DFT results

GGA-PBE gives Ni3ScB [Pm-3m] a magnetic moment of 0.00 μB/atom. r2SCAN+rVV10 gives Mg3Si4O12H2 [P-1] a magnetic moment of 0.00 μB/atom. r²SCAN gives TcNaF5 [C2/c] a magnetic moment of 0.00 μB/atom. GGA-PBE predicts that Ga11Zn3Zr4 [Pmmm] has a magnetic moment of 0.00 μB/atom. r2SCAN+U gives FeLa2NaO6 [P21/c] a magnetic moment of 0.00 μB/atom. r²SCAN gives MnNiCa3O6 [R-3c] (remark: the magnetic order is undecided) a magnetic moment of 0.09 μB/atom. r²SCAN gives UPaBaO6 [P4/nmm] (remark: the magnetic order is undecided) a magnetic moment of 0.11 μB/atom. r²SCAN predicts that Ti2Ca3N6 [C2/m] has a magnetic moment of 0.00 μB/atom. r²SCAN gives Co4Fe9Si3 [Fm-3m] a magnetic moment of 1.72 μB/atom. r2SCAN+U predicts that MnCl2 [P-1] has a magnetic moment of 1.11 μB/atom. HSE gives CsKF2 [Fd-3m] a magnetic moment of 0.00 μB/atom. GGA-PBE gives NaCsO [P63mc] a magnetic moment of 0.00 μB/atom.